Simulation summary

CCSD(T)//ωB97X-D3(BJ) run on the gas-phase dissociative ionization e⁻ + Ni(O2CH)2 → Ni(O2CH)⁺ + O2CH + 2 e⁻ (remark: not checked against measurements; a ground state's spin is unsure) finished: thermodynamic threshold energy at 0 K = 12.77 eV
PBE0-D3(BJ)//ωB97X-D3(BJ) run on gas-phase ion-pair formation e⁻ + SbMe2(NEt2) → SbMe(NEt2)⁺ + CH3⁻ + e⁻ (remark: not checked against measurements) finished: thermodynamic threshold energy at 0 K = 8.67 eV
r²SCAN-D4//ωB97X-D3(BJ) run on gas-phase dissociative ionization e⁻ + GaCp3 → GaCp2⁺ + Cp + 2 e⁻ (remark: not checked against measurements) finished: thermodynamic threshold energy at 0 K = 8.28 eV
CCSD(T)//ωB97X-D3(BJ) run on the gas-phase dissociative ionization e⁻ + SeMe(tBu) → Se(tBu)⁺ + CH3 + 2 e⁻ (remark: not checked against measurements) finished: thermodynamic threshold energy at 0 K = 11.08 eV
CCSD(T)//ωB97X-D3(BJ) run on gas-phase negative ion formation via e⁻ + GaCl2(NC4H8) → GaCl(NC4H8) + Cl⁻, ligand: pyrrolidino (remark: not checked against measurements) finished: thermodynamic threshold energy at 0 K = 0.87 eV
r²SCAN-D4//ωB97X-D3(BJ) run on gas-phase dissociative ionization e⁻ + Ni(CO)2(NCMe) → Ni(CO)2 + MeCN⁺ + 2 e⁻, NCMe: acetonitrile (remark: not checked against measurements) finished: thermodynamic threshold energy at 0 K = 12.97 eV
B2GP-PLYP-D3(BJ)//ωB97X-D3(BJ) run on the gas-phase dissociative ionization e⁻ + CoCp(CO)(py) → CoCp(CO) + pyridine⁺ + 2 e⁻, py: pyridine (remark: not checked against measurements; a ground state's spin is unsure; spin-contaminated) finished: thermodynamic threshold energy at 0 K = 9.08 eV
CCSD(T)//ωB97X-D3(BJ) run on e + GeCl3(NCO) → Cl + GeCl2(NCO)+ + 2e (dissociative ionization, gas phase) (remark: not checked against measurements) finished: thermodynamic threshold energy at 0 K = 12.20 eV
CCSD(T)//ωB97X-D3(BJ) run on gas-phase dissociative electron attachment e⁻ + GaBr3(OMe2) → GaBr3⁻ + Me2O (remark: not checked against measurements) finished: thermodynamic threshold energy at 0 K = -0.94 eV
ωB97M-V//ωB97X-D3(BJ) run on gas-phase dissociative ionization e⁻ + HfBr(NMe2)2 → HfBr(NMe2) + NMe2⁺ (rearranged) + 2 e⁻ (remark: not checked against measurements; the spin-orbit correction may lower a closed shell slightly too much) finished: thermodynamic threshold energy at 0 K = 9.58 eV
CCSD(T)//ωB97X-D3(BJ) run on the gas-phase dissociative ionization e⁻ + Si(nPr)(OMe)3 → Si(OMe)3⁺ + nPr + 2 e⁻ (remark: not checked against measurements) finished: thermodynamic threshold energy at 0 K = 10.06 eV
B2GP-PLYP-D3(BJ)//ωB97X-D3(BJ) run on gas-phase ion-pair formation e⁻ + VH(OEt)3 → VH(OEt)2⁻ + OEt⁺ (rearranged) + e⁻ (remark: not checked against measurements) finished: thermodynamic threshold energy at 0 K = 9.20 eV
ωB97M-V//ωB97X-D3(BJ) run on gas-phase dissociative electron attachment e⁻ + CoFCl(tmeda) → CoFCl⁻ + tmeda, tmeda: tetramethylethylenediamine (remark: not checked against measurements) finished: thermodynamic threshold energy at 0 K = 0.01 eV
ωB97M-V//ωB97X-D3(BJ) run on gas-phase dissociative electron attachment e⁻ + BMe2(CH2Ph) → BMe(CH2Ph)⁻ + CH3 (remark: not checked against measurements) finished: thermodynamic threshold energy at 0 K = 4.19 eV
CCSD(T)//ωB97X-D3(BJ) run on gas-phase dissociative ionization e⁻ + Se(tBu)2 → Se(tBu) + tBu⁺ + 2 e⁻ (remark: not checked against measurements) finished: thermodynamic threshold energy at 0 K = 9.26 eV
B2GP-PLYP-D3(BJ)//ωB97X-D3(BJ) run on gas-phase dissociative ionization e⁻ + Co(acac)(CO) → Co(acac) + CO⁺ + 2 e⁻, acac: acetylacetonato (remark: not checked against measurements; spin-contaminated; an electronic state is unsure) finished: thermodynamic threshold energy at 0 K = 16.69 eV
CCSD(T)//ωB97X-D3(BJ) run on the gas-phase dissociative electron attachment e⁻ + ZrF4(CO) → ZrF3(CO)⁻ + F (remark: not checked against measurements) finished: thermodynamic threshold energy at 0 K = 5.01 eV
B2GP-PLYP-D3(BJ)//ωB97X-D3(BJ) run on the gas-phase dissociative electron attachment e⁻ + YCp2H → YCpH⁻ + Cp (remark: not checked against measurements) finished: thermodynamic threshold energy at 0 K = 4.12 eV
CCSD(T)//ωB97X-D3(BJ) run on gas-phase dissociative ionization e⁻ + GeCl3(SMe) → GeCl3⁺ + SMe + 2 e⁻ (remark: not checked against measurements) finished: thermodynamic threshold energy at 0 K = 11.57 eV
PBE0-D3(BJ)//ωB97X-D3(BJ) run on the gas-phase ion-pair formation e⁻ + SiF3(NMe2) → SiF3⁻ + NMe2⁺ (rearranged) + e⁻ (remark: not checked against measurements) finished: thermodynamic threshold energy at 0 K = 7.91 eV
PBE0-D3(BJ)//ωB97X-D3(BJ) run on gas-phase dissociative ionization e⁻ + BCl2(iPr-amd) → BCl(iPr-amd)⁺ + Cl + 2 e⁻, iPr-amd: N,N'-diisopropylacetamidinato (remark: not checked against measurements) finished: thermodynamic threshold energy at 0 K = 9.68 eV
r²SCAN-D4//ωB97X-D3(BJ) run on gas-phase reaction NbCl5(pyridine) + e⁻ → NbCl5⁻ + pyridine⁺ + e⁻, py: pyridine (remark: not checked against measurements) finished: thermodynamic threshold energy at 0 K = 6.96 eV
ωB97M-V//ωB97X-D3(BJ) run on e⁻ + Pd(NH2)(hexafluoroacetylacetonate) → Pd(NH2) + rearranged hexafluoroacetylacetonate⁺ + 2 e⁻ in the gas phase, hfac: hexafluoroacetylacetonato (remark: not checked against measurements) finished: thermodynamic threshold energy at 0 K = 13.02 eV
B2GP-PLYP-D3(BJ)//ωB97X-D3(BJ) run on gas-phase dissociative ionization e⁻ + Pt(OH)(Me-amd) → Pt(Me-amd) + OH⁺ + 2 e⁻, Me-amd: N,N'-dimethylacetamidinato (remark: not checked against measurements) finished: thermodynamic threshold energy at 0 K = 17.20 eV
PBE0-D3(BJ)//ωB97X-D3(BJ) run on gas-phase ion-pair formation e⁻ + AsMe2(NiPr2) → AsMe2⁻ + NiPr2⁺ (rearranged) + e⁻ (remark: not checked against measurements) finished: thermodynamic threshold energy at 0 K = 6.32 eV
CCSD(T)//ωB97X-D3(BJ) run on gas-phase dissociative electron attachment e⁻ + HfCpBr2 → HfBr2⁻ + Cp (remark: not checked against measurements) finished: thermodynamic threshold energy at 0 K = 3.25 eV
PBE0-D3(BJ)//ωB97X-D3(BJ) run on gas-phase ion-pair formation e⁻ + Nb(O)HEt2 → Nb(O)Et2⁺ + H⁻ + e⁻ (remark: not checked against measurements) finished: thermodynamic threshold energy at 0 K = 8.72 eV
r²SCAN-D4//ωB97X-D3(BJ) run on the gas-phase dissociative ionization e⁻ + SiMe3(SMe) → SiMe3 + SMe⁺ (rearranged) + 2 e⁻ (remark: not checked against measurements) finished: thermodynamic threshold energy at 0 K = 11.63 eV
B2GP-PLYP-D3(BJ)//ωB97X-D3(BJ) run on gas-phase dissociative electron attachment e⁻ + Zr(SiMe3)(OMe)3 → Zr(OMe)3 + SiMe3⁻ (remark: not checked against measurements) finished: thermodynamic threshold energy at 0 K = 1.83 eV
B2GP-PLYP-D3(BJ)//ωB97X-D3(BJ) run on the gas-phase dissociative ionization e⁻ + HfCl(NMe2)2 → HfCl(NMe2) + NMe2⁺ (rearranged) + 2 e⁻ (remark: not checked against measurements; the spin-orbit correction may lower a closed shell slightly too much) finished: thermodynamic threshold energy at 0 K = 9.67 eV
CCSD(T)//ωB97X-D3(BJ) run on gas-phase dissociative ionization e⁻ + Ti(allyl)Cl3 → Ti(allyl)Cl2⁺ + Cl + 2 e⁻ (remark: not checked against measurements; some of this molecule's thresholds have a large triples correction) finished: thermodynamic threshold energy at 0 K = 11.17 eV
ωB97M-V//ωB97X-D3(BJ) run on reaction Cr(C6H6)(CO)2(g) + e⁻ → Cr(CO)2⁻(g) + C6H6⁺(g) + e⁻ (remark: not checked against measurements; a ground state's spin is unsure; spin-contaminated) finished: thermodynamic threshold energy at 0 K = 10.35 eV